ZrNbTi2O8 (C222, #21); LAK; net magnetization 0.1 μB per atom
Fe3CoPdNi (Amm2), +0.75% uniaxial strain along [001]; PBEsol; net magnetization 1.7 μB per atom
FeBiO3 (R3c, #161); TPSS (remark: not the ground state); net magnetization 0.6 μB per atom; vs experimental value: FeBiO3 (perovskite): saturation moment per atom = 0.01 μB (in a saturating field, 5 K, weak ferromagnetism of canted antiferromagnet, epitaxial film, SQUID magnetometry)
HgFeBO4 (Ccc2, #37); r2SCAN; net magnetization 0.0 μB per atom
LaFeO3 (Pnma), +1.5% biaxial strain in the (010) plane; PBEsol; net magnetization 0.6 μB per atom; vs experimental value: unstrained LaFeO3 (orthorhombic perovskite, Pnma): saturation moment per atom = 0.0088 μB (single crystal, in a saturating field, weak ferromagnetic moment of canted antiferromagnet)
La2RuMnO6 (Fm-3m); r2SCAN; net magnetization 0.5 μB per atom
NiZnTi2O6 (R3, #146), -3% uniaxial deformation along [1-100], cell otherwise fixed; PBEsol; net magnetization 0.2 μB per atom
NiAs-type CrTe; LDA; net magnetization 1.7 μB per atom; vs experimental value: saturation moment per atom = 1.2 μB
MgCuZn2O4 (P3m1, #156); WC; net magnetization 0.1 μB per atom
NiAg (P4/mmm, #123); PBE; net magnetization 0.2 μB per atom
ordered MoVS3.5Te0.5 (P3m1, #156); LDA; net magnetization 0.1 μB per atom
BaSrFeBiO6 (F-43m, #216), +1.2% (001) biaxial strain; LDA (remark: not the ground state); net magnetization 0.3 μB per atom